- addition VOCl3(g) + BCl3(g) → V(BCl2O)Cl4(g): r²SCAN-D4//ωB97X-D3(BJ) (remark: not checked against measurements) reaction enthalpy at 298 K 15.7 kJ/mol
- gas-phase oxidative addition of HI to RuCl2(CO)2 to form RuHCl2I(CO)2: CCSD(T)//ωB97X-D3(BJ) (remark: the same calculation in ωB97M-V missed its lab check on transition metals' reaction enthalpies) reaction enthalpy at 298 K -7.9 kJ/mol